Crystal & Symmetry & Case & Method & Result \\
\hline
orthorhombic AuSn & No. 63 & aluminum substituting for tin ($\mathrm{Al_{Sn}}$), under -1.5% of biaxial strain in the (11-20) plane, 1 in 16 & PET-MAD-S 1.6 (machine-learned potential) & substitution energy -0.31 eV \\
monoclinic Sb$_{3}$Al$_{2}$GaP$_{2}$As$_{4}$ & No. 8 & - & DFT-PBEsol & alloy formation enthalpy from the Cm parent compounds Sb$_{3}$Ga$_{3}$P$_{2}$As$_{4}$ and Sb$_{3}$Al$_{3}$P$_{2}$As$_{4}$ 2.276 meV atom⁻¹ \\